First-principles data

| formula | symmetry | system | functional | remark | result |
|---|---|---|---|---|---|
| VSi2 | P6222 | O(i) center, another low site, O next to 2 Si and 2 V, 1.66 Å from the nearest ideal Si site | r2SCAN | rough, from a coarse k-mesh | relaxation volume 10.7 Å^3 |
| amorphous multicomponent oxide with In, Ga and Zn cations in a mole ratio of 2:3:1 | - | O atom (bonded to 2 In, 1 Ga and 1 Zn; 2.90 Å from the defect) at an O vacancy holding one H (charge -1; as H on metal; the missing O was bonded to 3 In and 1 Ga; nearest metals Ga at 2.0 Å, In at 2.3 Å, In at 2.3 Å, In at 2.4 Å and Ga at 2.8 Å) | r2SCAN | not checked against measurements; a learned potential made the glass; it may ionize in a larger cell; metals trap two of the electrons, and in HSE06 such forms are almost never as stable as charge +1; includes a lasting rearrangement of the glass; without the cell's charged background, about 0.2 eV higher per unit of positive charge; with the core hole its sign may differ | O 1s BE shift (initial state only) vs. mean O BE of the defect-free film -0.40 eV; O 1s binding energy shift in the initial-state approximation, relative to the same atom without the defect 0.08 eV |
| amorphous Ga-Zn-O with Ga:Zn = 1:1 | - | Zn atom (bonded to 4 O; 2.44 Å from the defect) at interstitial H (charge +1; as a hydroxyl; nearest metals Zn at 2.4 Å, Zn at 2.4 Å, Zn at 2.6 Å, Ga at 2.7 Å and Zn at 2.7 Å) | HSE06 on r2SCAN geometries | such values missed their lab check; a learned potential made the glass; includes a lasting rearrangement of the glass | zinc-67 quadrupolar coupling C_Q 17.0 MHz |
| wurtzite ZnO | P63mc | Ag(Zn)-N(O) pair, charge +3, spin 1/2, about Cs symmetry, nucleus: O with 1 N at 1.23 Å, 1.23 Å from the atom with the most spin | r2SCAN on HSE06 geometries | in a test radical the isotropic part was over 25% off the all-electron value | ¹⁷O isotropic hyperfine coupling constant -42.7 MHz; axial component of the ¹⁷O hyperfine tensor, (A∥ − A_iso)/2 -44.3 MHz |